Q: What does DFT-r2SCAN give for an H atom (of a hydroxyl; nearest O at 1.002 and 1.51 Å; its O has In at 2.13 Å (which has 6 O), Zn at 2.29 Å (5 O), In at 2.35 Å (6 O)) at interstitial H (charge -1; as a hydroxyl; nearest metals Ga at 2.4 Å, Zn at 2.6 Å, Ga at 2.6 Å, In at 2.7 Å and In at 2.9 Å) in InGaZnO₄ (amorphous, quench rate = 3 K/ps) (remark: such values missed their lab check, which had only other elements; a learned potential made the glass; metals trap two of the electrons, and in HSE06 such forms are almost never as stable as charge +1; includes a lasting rearrangement of the glass)?
A: The ²H quadrupolar coupling constant (C_Q) is 0.179 MHz and the asymmetry η_Q of the quadrupole coupling tensor is 0.05.